We ran r2SCAN on ThPa2C2O3 (R3m) and found that its density is 10.64 g/cc and its cohesive energy is 7.73 eV/atom.
When GeV2MoO10 (P21, No. 4) is calculated with r2SCAN+U, the volumetric swelling on lithium uptake is -1.6 %, the mean lithium intercalation potential is 2.80 V, the ΔE vs. competing phases (Li-filled host) is 73 meV atom⁻¹, the number of Li atoms inserted per formula unit is 1 and the average binding energy Eb of Li inserted into the lattice voids is 2.80 eV.